We ran r²SCAN+rVV10 on one NO molecule in glassy As2Se3 (at one cell's lowest site, centred 2.7 Å from the nearest atom of the undisturbed glass, closest contact N to Se 2.91 Å, at rest) (remark: a learned potential made the glass; the search can miss sites where the gas takes an electron or reacts) and found that its q_Bader(molecule) is -0.15 e, its on-molecule spin as a fraction of the free-molecule spin (S/S_free) is 0.95, its intramolecular bond distance is 1.175 Å, its largest atomic displacement u_max (glass atoms only) is 0.48 Å and its energy cost of deforming the glass is 0.04 eV.
When one N2 molecule in glassy HfAl2O5 (at one cell's lowest site, centred 2.13 Å from the nearest atom of the undisturbed glass, closest contact N to Al 2.20 Å, at rest) is calculated with r²SCAN+rVV10 (remark: a learned potential made the glass; bonds of the glass change; for the intact gas, which may also react with the glass), the q_Bader(molecule) is -0.18 e, the intramolecular bond distance is 1.107 Å, the largest atomic displacement u_max (glass atoms only) is 0.51 Å and the energy cost of deforming the glass is 0.65 eV.
We ran r²SCAN+rVV10 on one H2O molecule in a-SiCN:H with 21 at.% H (modeled as Si46N32C26H28) (at one cell's bottleneck, in a ring of 10 Si, 6 C and 4 N atoms, centred 1.71 Å from the nearest atom of the undisturbed glass, closest contact H to H 1.60 Å, at the transition state) (remark: the glass is a bond-switching model; for the intact gas, which may also react with the glass) and found that its q_Bader(molecule) is -0.07 e, its bond length (maximum over the molecule's bonds) is 0.983 Å, its largest atomic displacement u_max (glass atoms only) is 0.42 Å and its energy cost of deforming the glass is 0.21 eV.
When one NO molecule in organosilicate glass (SiCOH) with one methyl group to each Si (modelled as Si22C22O33H66) (at one cell's bottleneck, centred 1.91 Å from the nearest atom of the undisturbed glass, closest contact O to H 2.50 Å, at the transition state) is calculated with r²SCAN+rVV10 (remark: the glass is a bond-switching model; the search can miss sites where the gas takes an electron or reacts; the top is approximate, as no saddle converged), the q_Bader(molecule) is -0.01 e, the on-molecule spin as a fraction of the free-molecule spin (S/S_free) is 0.97, the intramolecular bond distance is 1.165 Å, the largest atomic displacement u_max (glass atoms only) is 1.18 Å and the energy cost of deforming the glass is 0.14 eV.
When one N2 molecule in glassy Ga2O3 (at one cell's bottleneck, centred 1.81 Å from the nearest atom of the undisturbed glass, closest contact N to O 2.26 Å, at the transition state) is calculated with r²SCAN+rVV10 (remark: a learned potential made the glass; bonds of the glass change; for the intact gas, which may also react with the glass; the barrier is only a lower bound for its path), the q_Bader(molecule) is -0.16 e, the intramolecular bond distance is 1.118 Å, the largest atomic displacement u_max (glass atoms only) is 0.78 Å and the energy cost of deforming the glass is 2.02 eV.
We ran r²SCAN+rVV10 on one H2 molecule in glassy Sc2O3 (at one cell's lowest site, centred 2.25 Å from the nearest atom of the undisturbed glass, closest contact H to O 2.06 Å, at rest) (remark: a learned potential made the glass; for the intact gas, which may also react with the glass) and found that its q_Bader(molecule) is -0.04 e, its intramolecular bond distance is 0.759 Å, its largest atomic displacement u_max (glass atoms only) is 0.10 Å and its energy cost of deforming the glass is 0.04 eV.
When one triplet O2 molecule in glassy Al3O3N (at one cell's bottleneck, centred 1.08 Å from the nearest atom of the undisturbed glass, closest contact O to Al 2.01 Å, at the transition state) is calculated with r²SCAN+rVV10 (remark: a learned potential made the glass; bonds of the glass change; the search can miss sites where the gas takes an electron or reacts; for the intact gas, which may also react with the glass; the gas is partly an ion, which semilocal DFT favours; some of the gas's spin passes to the glass; the barrier is only a lower bound for its path), the q_Bader(molecule) is -0.64 e, the on-molecule spin as a fraction of the free-molecule spin (S/S_free) is 0.70, the intramolecular bond distance is 1.314 Å, the largest atomic displacement u_max (glass atoms only) is 2.10 Å and the energy cost of deforming the glass is 2.85 eV.
We ran r²SCAN+rVV10 on one NO molecule in bond-switch-generated a-SiO2 of normal density (at one cell's bottleneck, in a ring of 7 Si and 7 O atoms, centred 2.37 Å from the nearest atom of the undisturbed glass, closest contact N to O 2.50 Å, at the transition state) (remark: the glass is a bond-switching model; the search can miss sites where the gas takes an electron or reacts; one of the path's saddles is unconfirmed, so the barrier may be too low) and found that its q_Bader(molecule) is -0.02 e, its on-molecule spin as a fraction of the free-molecule spin (S/S_free) is 0.97, its intramolecular bond distance is 1.168 Å, its largest atomic displacement u_max (glass atoms only) is 0.16 Å and its energy cost of deforming the glass is 0.10 eV.
When one N2 molecule in glassy Hf2Si2O5N2 (at one cell's bottleneck, in a ring of 1 Hf, 5 Si, 4 N and 2 O atoms, centred 2.15 Å from the nearest atom of the undisturbed glass, closest contact N to O 2.32 Å, at the transition state) is calculated with r²SCAN+rVV10 (remark: a learned potential made the glass; for the intact gas, which may also react with the glass), the q_Bader(molecule) is -0.10 e, the intramolecular bond distance is 1.112 Å, the largest atomic displacement u_max (glass atoms only) is 0.32 Å and the energy cost of deforming the glass is 0.70 eV.
We ran r²SCAN+rVV10 on one H2 molecule in Si52N56H16 model of Si-rich a-SiN:H with 13% hydrogen content (at one cell's lowest site, centred 2.09 Å from the nearest atom of the undisturbed glass, closest contact H to H 2.10 Å, at rest) (remark: the glass is a bond-switching model) and found that its q_Bader(molecule) is -0.02 e, its intramolecular bond distance is 0.744 Å, its largest atomic displacement u_max (glass atoms only) is 0.10 Å and its energy cost of deforming the glass is 0.01 eV.
When one triplet O2 molecule in glassy HfO2 (at one cell's lowest site, centred 1.98 Å from the nearest atom of the undisturbed glass, closest contact O to O 2.16 Å, at rest) is calculated with r²SCAN+rVV10 (remark: a learned potential made the glass; the search can miss sites where the gas takes an electron or reacts; the gas is partly an ion, which semilocal DFT favours; some of the gas's spin passes to the glass), the q_Bader(molecule) is -0.37 e, the on-molecule spin as a fraction of the free-molecule spin (S/S_free) is 0.76, the intramolecular bond distance is 1.261 Å, the largest atomic displacement u_max (glass atoms only) is 0.28 Å and the energy cost of deforming the glass is 0.57 eV.
We ran r²SCAN+rVV10 on one N2 molecule in amorphous MgSiO3 (at one cell's lowest site, centred 2.6 Å from the nearest atom of the undisturbed glass, closest contact N to Mg 2.19 Å, at rest) (remark: a learned potential made the glass; bonds of the glass change) and found that its q_Bader(molecule) is -0.07 e, its intramolecular bond distance is 1.112 Å, its largest atomic displacement u_max (glass atoms only) is 0.69 Å and its energy cost of deforming the glass is 0.17 eV.
We ran r²SCAN+rVV10 on one N2 molecule in glassy SnO2 (at one cell's lowest site, centred 2.24 Å from the nearest atom of the undisturbed glass, closest contact N to O 2.39 Å, at rest) (remark: a learned potential made the glass; for the intact gas, which may also react with the glass) and found that its q_Bader(molecule) is -0.08 e, its intramolecular bond distance is 1.114 Å, its largest atomic displacement u_max (glass atoms only) is 0.29 Å and its energy cost of deforming the glass is 0.34 eV.
We ran r²SCAN+rVV10 on one H2O molecule in glassy La2Si2O7 (at one cell's lowest site, centred 1.77 Å from the nearest atom of the undisturbed glass, closest contact H to O 1.46 Å, at rest) (remark: a learned potential made the glass; bonds of the glass change; for the intact gas, which may also react with the glass; the energy may include a settling of the glass; a lower site may be missing) and found that its q_Bader(molecule) is -0.05 e, its bond length (maximum over the molecule's bonds) is 1.031 Å, its largest atomic displacement u_max (glass atoms only) is 1.05 Å and its energy cost of deforming the glass is 0.75 eV.
When one H2 molecule in glassy MgAl2O4 (at one cell's lowest site, centred 2.37 Å from the nearest atom of the undisturbed glass, closest contact H to O 2.31 Å, at rest) is calculated with r²SCAN+rVV10 (remark: a learned potential made the glass), the q_Bader(molecule) is -0.03 e, the intramolecular bond distance is 0.746 Å, the largest atomic displacement u_max (glass atoms only) is 0.13 Å and the energy cost of deforming the glass is 0.06 eV.